[hybrid DFT (HSE06)] theta-aluminium oxide, Mg_Al-H_i complex, charge -1, spin 1/2, on the Al site with 6 O at a mean 1.93 Å, about C1 symmetry, nucleus: O with 3 Al at 1.77 to 1.87 Å, 2.26 Å from the atom with the most spin (remark: this charge is never the stable one): principal ¹⁷O hyperfine value (smallest in size) = -27.9 MHz, principal ¹⁷O hyperfine value (middle in size) = -27.9 MHz, principal ¹⁷O hyperfine value (largest in size) = -44.6 MHz, core-polarization part of the isotropic ¹⁷O hyperfine coupling = 3.77 MHz
[hybrid DFT (HSE06)] monoclinic hafnium dioxide, Ti_Hf-Li_i complex, charge 0, spin 1/2, about C1 symmetry, nucleus: O with 1 Ti at 2.12 Å and 3 Hf at 2.13 to 2.22 Å, 2.12 Å from the atom with the most spin: principal ¹⁷O hyperfine value (smallest in size) = -1.71 MHz, principal ¹⁷O hyperfine value (middle in size) = 3.34 MHz, principal ¹⁷O hyperfine value (largest in size) = 4.21 MHz, core-polarization part of the isotropic ¹⁷O hyperfine coupling = 0.49 MHz